## (0 1 0)-oriented HfO4V surface (#65), 9.9 Å thick film
DFT-PBEsol results
density of electronic states g(E) within roughly 0.2 eV on either side of the Fermi level: 0.381 states/eV per atom
spin polarisation near the Fermi level: 100 %
largest local spin magnetic moment μ_spin: 1.025 μ_B

## CHf4N2 (#119), neutral hafnium vacancy defect (v_{Hf}) (5-fold site), 35-atom simulation cell, with respect to the elemental phases
PET-OMat-S (machine-learned potential) results
formation energy: 5.02 eV

## dihafnium silicide (#140)
PET-OMAD-S (machine-learned potential) results
formation energy: -0.80 eV per atom
measured: formation enthalpy -188.3 kJ/mol

## (0 1 0)-oriented BiBrCdO2 surface (#11), 4.2 Å thick film
DFT-PBEsol results
ionization potential: 6.68 eV

## (1 0 0)-oriented monoclinic GaInO3 surface (#12), 12.7 Å thick film
PBE+D3(BJ) results
conduction band minimum below the vacuum level: 4.98 eV

## Se6Sn2Zr (#12), sheet, 2L
r²SCAN+rVV10 results
calculated band-gap energy: 0.49 eV

## AlGaN2 (P-4m2), (100) surface, 11.0 Å film
r²SCAN+D3(BJ) results
calculated direct gap E_g,dir: 2.725 eV

## HNa2 (#164)
DFT-r2SCAN results
density of electronic states g(E) within roughly 0.4 eV on either side of the Fermi level: 0.172 states/eV per atom

## (0 0 1)-oriented monoclinic zirconium oxide surface (#14), 10.4 Å thick film
RPBE results
conduction band minimum below the vacuum level: 3.20 eV
measured: ZrO2 (phase not stated): electron affinity 2.5 eV

## CMoTi (#156)
DFT-PBE results
formation energy: -0.50 eV per atom

## (1 0 0)-oriented KLaO6Ti2 surface (#121), 8.3 Å thick film
SevenNet-l3i5 (machine-learned potential) results
surface energy: 0.80 J/m2

## (11-20)-oriented Al3AsGaSb3 surface (#160), 6.5 Å thick film
DFT (LDA) results
remark: doubtful: the gap is so narrow that the bands may be crossed or inverted
calculated direct gap E_g,dir: 0.225 eV